DFT results

Compound, Space group, System, Method, Result
rhombohedral CaPS3, R-3, "free-standing 2D crystal, 3 layers thick", rVV10, calculated band gap 2.65 eV
tetragonal RhCo8S8, I4/mmm, -, r2SCAN meta-GGA, N(E) within ~0.4 eV of EF 0.433 states/eV per atom
Cs2ZnP2Se6, P-1, "Cl substituting for Se (site 1 of 6), 1 in 24", DFT (PBEsol), a 7.644 angstrom; cell length b 7.639 angstrom; cell parameter along the c axis 12.54 angstrom; mean shortest interatomic distance from the doping site 2.639 angstrom; volume change per atom -0.049 %
orthorhombic InAl4N5, Imm2, "Al_i^{0}, 50-atom supercell, referenced to the pure elements", r2SCAN meta-GGA, defect formation enthalpy ΔHf 5.40 eV
tetragonal BaMg2AgGa, I4mm, -, r2SCAN meta-GGA, N(E) within ~0.2 eV of EF 0.698 states/eV per atom; polycrystalline shear modulus in the Voigt-Reuss-Hill approximation 13.61 GPa; Hill-averaged Young's modulus 36.60 GPa; second-order elastic constant C11 69.47 GPa; second-order elastic constant C12 17.07 GPa; second-order elastic constant C13 33.47 GPa
trigonal Ti2CoNi2Si4, P3m1, "Ni_Co^{0}, 36-atom supercell, referenced to the pure elements", r2SCAN+rVV10, defect formation enthalpy ΔHf -0.33 eV
RuCoCu2, P4/mmm, "Mn substituting for Ru, 1 in 9", r2SCAN meta-GGA, N(E) within ~0.4 eV of EF 0.753 states/eV per atom; spin polarisation near the Fermi level -13.58 %; total magnetization of the cell 28.45 μB; maximum site-projected spin moment 3.546 μB
B-divanadium pentoxide, -, "Ag_V, substituted fraction x = 1/8", r2SCAN meta-GGA, substitution energy 11.23 eV